formula  space group  theory  mean plasma frequency [eV]
Ba4CdSn6  P-6m2, #187  PBE, from the Fermi surface  1.67
Ir2FeAl  Fm-3m, #225  r²SCAN, from the Fermi surface  4.46
Y5GaGe2  Cmcm, #63  r²SCAN, from the Fermi surface  0.92
NbB12  Fm-3m, #225  r²SCAN, from the Fermi surface  6.22
CoHf2Te2  P63/mmc  r²SCAN+rVV10, from the Fermi surface  2.46
Zr2BCl2  P-3m1  r²SCAN+rVV10, from the Fermi surface  3.80
CaZrO2  R-3m, #166  r²SCAN, from the Fermi surface  4.29
CaCu4Zn  P-6m2, #187  r²SCAN, from the Fermi surface  6.58